Relaxed structures from a DFT study of AsH3 adsorbed on bare hexagonal La2O3(0001)

They can include metastable forms and reference structures, such as a clean host or a free molecule. Learned potentials proposed many of the starting structures, and made any amorphous part.

A slab (AsH3La36O54), relaxed in r2SCAN+rVV10 with the first 45 atoms held:
94
Lattice="11.7859 0 0 -5.893 10.2069 0 0 0 27" pbc="T T F"
O 1.963 1.134 5
O 5.891 1.134 5
O 9.82 1.134 5
O -0.001 4.536 5
O 3.927 4.536 5
O 7.856 4.536 5
O -1.966 7.938 5
O 1.963 7.938 5
O 5.891 7.938 5
La -0.001 2.267 5.603
La 3.928 2.267 5.603
La 7.856 2.267 5.603
La -1.965 5.67 5.603
La 1.963 5.67 5.603
La 5.892 5.67 5.603
La -3.93 9.072 5.603
La -0.001 9.072 5.603
La 3.928 9.072 5.603
O 3.926 0 7.106
O 7.855 0 7.106
O 11.784 0 7.106
O 1.962 3.402 7.106
O 5.891 3.402 7.106
O 9.819 3.402 7.106
O -0.002 6.805 7.106
O 3.926 6.805 7.106
O 7.855 6.805 7.106
La 1.96 1.131 8.585
La 5.888 1.131 8.585
La 9.817 1.131 8.585
La -0.005 4.533 8.585
La 3.924 4.533 8.585
La 7.853 4.533 8.585
La -1.969 7.936 8.585
La 1.96 7.936 8.585
La 5.888 7.936 8.585
O -0.004 2.265 9.241
O 3.924 2.265 9.241
O 7.853 2.265 9.241
O -1.968 5.668 9.241
O 1.96 5.668 9.241
O 5.889 5.668 9.241
O -3.933 9.07 9.241
O -0.004 9.07 9.241
O 3.924 9.07 9.241
O 1.959 1.131 11.028
O 5.888 1.13 11.025
O 9.818 1.131 11.027
O -0.004 4.534 11.03
O 3.924 4.534 11.028
O 7.853 4.534 11.028
O -1.968 7.935 11.028
O 1.959 7.936 11.029
O 5.888 7.936 11.017
La -0.005 2.266 11.686
La 3.924 2.265 11.681
La 7.854 2.265 11.68
La -1.969 5.668 11.686
La 1.96 5.668 11.685
La 5.889 5.672 11.681
La -3.937 9.068 11.681
La -0.005 9.07 11.682
La 3.928 9.068 11.681
O 3.924 0 13.166
O 7.854 0.002 13.168
O 1.969 3.393 13.163
O 5.89 3.393 13.168
O 9.807 3.393 13.161
O -0.005 6.81 13.163
O 3.935 6.81 13.154
O 7.842 6.809 13.153
O 5.888 10.191 13.154
La 1.967 1.127 14.656
La 5.89 1.134 14.671
La 9.809 1.127 14.656
La -0.001 4.542 14.682
La 3.928 4.529 14.66
La 7.848 4.53 14.657
La -1.969 7.942 14.66
La 1.96 7.942 14.661
La 5.888 7.936 14.665
O 1.971 5.675 15.249
O -0.004 2.246 15.257
O 3.925 2.264 15.279
O 7.854 2.266 15.283
O -1.983 5.675 15.25
O 5.888 5.666 15.266
O -3.932 9.07 15.269
O -0.005 9.072 15.271
O 3.923 9.07 15.27
H 10.005 2.989 17.831
As -0.487 3.769 17.923
H 0.27 2.609 18.528
H -0.845 4.363 19.275

A slab (AsH3La36O54), relaxed in r2SCAN+rVV10 with the first 45 atoms held:
94
Lattice="11.7859 0 0 -5.893 10.2069 0 0 0 27" pbc="T T F"
O 1.963 1.134 5
O 5.891 1.134 5
O 9.82 1.134 5
O -0.001 4.536 5
O 3.927 4.536 5
O 7.856 4.536 5
O -1.966 7.938 5
O 1.963 7.938 5
O 5.891 7.938 5
La -0.001 2.267 5.603
La 3.928 2.267 5.603
La 7.856 2.267 5.603
La -1.965 5.67 5.603
La 1.963 5.67 5.603
La 5.892 5.67 5.603
La -3.93 9.072 5.603
La -0.001 9.072 5.603
La 3.928 9.072 5.603
O 3.926 0 7.106
O 7.855 0 7.106
O 11.784 0 7.106
O 1.962 3.402 7.106
O 5.891 3.402 7.106
O 9.819 3.402 7.106
O -0.002 6.805 7.106
O 3.926 6.805 7.106
O 7.855 6.805 7.106
La 1.96 1.131 8.585
La 5.888 1.131 8.585
La 9.817 1.131 8.585
La -0.005 4.533 8.585
La 3.924 4.533 8.585
La 7.853 4.533 8.585
La -1.969 7.936 8.585
La 1.96 7.936 8.585
La 5.888 7.936 8.585
O -0.004 2.265 9.241
O 3.924 2.265 9.241
O 7.853 2.265 9.241
O -1.968 5.668 9.241
O 1.96 5.668 9.241
O 5.889 5.668 9.241
O -3.933 9.07 9.241
O -0.004 9.07 9.241
O 3.924 9.07 9.241
O 1.96 1.128 11.028
O 5.89 1.128 11.025
O 9.819 1.13 11.027
O -0.003 4.531 11.03
O 3.925 4.532 11.028
O 7.854 4.532 11.028
O -1.967 7.933 11.028
O 1.96 7.933 11.028
O 5.889 7.933 11.018
La -0.003 2.264 11.685
La 3.925 2.263 11.68
La 7.854 2.263 11.681
La -1.968 5.665 11.686
La 1.96 5.666 11.686
La 5.89 5.67 11.681
La -3.936 9.065 11.681
La -0.003 9.067 11.682
La 3.928 9.066 11.681
O 1.972 3.388 13.162
O 5.888 3.388 13.169
O 9.81 3.389 13.163
O -0.004 6.807 13.162
O 3.936 6.807 13.155
O 7.844 6.806 13.153
O -1.968 10.205 13.167
O 1.963 10.203 13.167
O 5.888 10.187 13.155
La 1.969 1.122 14.655
La 5.889 1.129 14.671
La 9.812 1.123 14.656
La -0.005 4.537 14.681
La 3.929 4.525 14.658
La 7.851 4.525 14.66
La -1.967 7.937 14.66
La 1.962 7.938 14.66
La 5.889 7.932 14.665
O -1.979 5.67 15.249
O 1.974 5.67 15.248
O -0.003 2.242 15.259
O 3.924 2.26 15.283
O 7.855 2.26 15.28
O 5.89 5.661 15.267
O -3.931 9.066 15.269
O -0.003 9.068 15.272
O 3.924 9.066 15.271
As 0.288 3.79 17.945
H 1.532 2.936 18.031
H -0.606 2.69 18.47
H 0.505 4.401 19.318

A slab (AsH3La36O54), relaxed in r2SCAN+rVV10 with the first 45 atoms held:
94
Lattice="11.7859 0 0 -5.893 10.2069 0 0 0 27" pbc="T T F"
O 1.963 1.134 5
O 5.891 1.134 5
O 9.82 1.134 5
O -0.001 4.536 5
O 3.927 4.536 5
O 7.856 4.536 5
O -1.966 7.938 5
O 1.963 7.938 5
O 5.891 7.938 5
La -0.001 2.267 5.603
La 3.928 2.267 5.603
La 7.856 2.267 5.603
La -1.965 5.67 5.603
La 1.963 5.67 5.603
La 5.892 5.67 5.603
La -3.93 9.072 5.603
La -0.001 9.072 5.603
La 3.928 9.072 5.603
O 3.926 0 7.106
O 7.855 0 7.106
O 11.784 0 7.106
O 1.962 3.402 7.106
O 5.891 3.402 7.106
O 9.819 3.402 7.106
O -0.002 6.805 7.106
O 3.926 6.805 7.106
O 7.855 6.805 7.106
La 1.96 1.131 8.585
La 5.888 1.131 8.585
La 9.817 1.131 8.585
La -0.005 4.533 8.585
La 3.924 4.533 8.585
La 7.853 4.533 8.585
La -1.969 7.936 8.585
La 1.96 7.936 8.585
La 5.888 7.936 8.585
O -0.004 2.265 9.241
O 3.924 2.265 9.241
O 7.853 2.265 9.241
O -1.968 5.668 9.241
O 1.96 5.668 9.241
O 5.889 5.668 9.241
O -3.933 9.07 9.241
O -0.004 9.07 9.241
O 3.924 9.07 9.241
O 1.959 1.132 11.028
O 5.888 1.131 11.029
O 9.817 1.132 11.03
O -0.001 4.532 11.027
O 3.921 4.534 11.027
O 7.852 4.534 11.023
O -1.97 7.937 11.022
O 1.959 7.934 11.033
O 5.892 7.935 11.02
La -0.004 2.267 11.684
La 3.924 2.267 11.683
La 7.852 2.27 11.68
La -1.967 5.667 11.684
La 1.96 5.667 11.687
La 5.887 5.668 11.684
La -3.934 9.069 11.681
La -0.009 9.068 11.68
La 3.931 9.066 11.68
O 1.961 3.394 13.165
O 5.887 3.404 13.161
O 9.811 3.411 13.159
O -0.026 6.804 13.157
O 3.946 6.81 13.153
O 7.857 6.798 13.169
O -1.974 10.203 13.162
O 1.961 10.204 13.167
O 5.892 10.19 13.156
La 1.966 1.124 14.652
La 5.891 1.131 14.66
La 9.807 1.126 14.653
La 0 4.534 14.675
La 3.925 4.532 14.672
La 7.856 4.535 14.668
La -1.967 7.931 14.668
La 5.888 7.934 14.668
La 1.96 7.95 14.651
O -0.022 2.253 15.249
O 1.963 5.69 15.223
O 3.933 2.26 15.263
O 7.852 2.267 15.269
O -1.962 5.664 15.283
O 5.887 5.665 15.276
O -3.931 9.072 15.271
O -0.006 9.071 15.267
O 3.925 9.07 15.27
H 1.764 1.347 17.578
As 1.565 2.825 17.876
H 0.226 2.555 18.53
H 2.312 2.696 19.196

A slab (AsH3La36O54), relaxed in r2SCAN+rVV10 with the first 45 atoms held:
94
Lattice="11.7859 0 0 -5.893 10.2069 0 0 0 27" pbc="T T F"
O 1.963 1.134 5
O 5.891 1.134 5
O 9.82 1.134 5
O -0.001 4.536 5
O 3.927 4.536 5
O 7.856 4.536 5
O -1.966 7.938 5
O 1.963 7.938 5
O 5.891 7.938 5
La -0.001 2.267 5.603
La 3.928 2.267 5.603
La 7.856 2.267 5.603
La -1.965 5.67 5.603
La 1.963 5.67 5.603
La 5.892 5.67 5.603
La -3.93 9.072 5.603
La -0.001 9.072 5.603
La 3.928 9.072 5.603
O 3.926 0 7.106
O 7.855 0 7.106
O 11.784 0 7.106
O 1.962 3.402 7.106
O 5.891 3.402 7.106
O 9.819 3.402 7.106
O -0.002 6.805 7.106
O 3.926 6.805 7.106
O 7.855 6.805 7.106
La 1.96 1.131 8.585
La 5.888 1.131 8.585
La 9.817 1.131 8.585
La -0.005 4.533 8.585
La 3.924 4.533 8.585
La 7.853 4.533 8.585
La -1.969 7.936 8.585
La 1.96 7.936 8.585
La 5.888 7.936 8.585
O -0.004 2.265 9.241
O 3.924 2.265 9.241
O 7.853 2.265 9.241
O -1.968 5.668 9.241
O 1.96 5.668 9.241
O 5.889 5.668 9.241
O -3.933 9.07 9.241
O -0.004 9.07 9.241
O 3.924 9.07 9.241
O 1.959 1.131 11.028
O 5.887 1.132 11.022
O 9.82 1.128 11.027
O -0.005 4.533 11.03
O 3.927 4.531 11.02
O 7.852 4.534 11.023
O -1.969 7.936 11.029
O 1.961 7.938 11.033
O 5.886 7.939 11.027
La -0.005 2.264 11.684
La 3.925 2.266 11.681
La 7.854 2.264 11.684
La -1.973 5.666 11.68
La 1.966 5.664 11.68
La 5.888 5.669 11.684
La -3.935 9.069 11.682
La -0.005 9.075 11.68
La 3.925 9.07 11.688
O 3.924 0.003 13.162
O 7.84 0.014 13.157
O 1.973 3.403 13.156
O 5.894 3.398 13.169
O 9.805 3.399 13.159
O -0.004 6.801 13.168
O 3.928 6.778 13.153
O 7.848 6.799 13.161
O -5.892 10.206 13.165
La 1.969 1.131 14.653
La 5.893 1.132 14.668
La 9.819 1.127 14.675
La -0.005 4.545 14.653
La 3.925 4.535 14.668
La 7.852 4.53 14.667
La -1.966 7.934 14.659
La 1.948 7.928 14.651
La 5.891 7.937 14.673
O -0.003 2.286 15.25
O 3.907 9.056 15.223
O 3.923 2.263 15.27
O 7.859 2.262 15.283
O -1.971 5.668 15.268
O 1.96 5.667 15.271
O 5.89 5.67 15.276
O -3.923 9.064 15.262
O -0.006 9.071 15.268
H 1.687 1.195 17.572
As 0.316 0.607 17.871
H -0.131 1.89 18.544
H 0.817 0.018 19.183
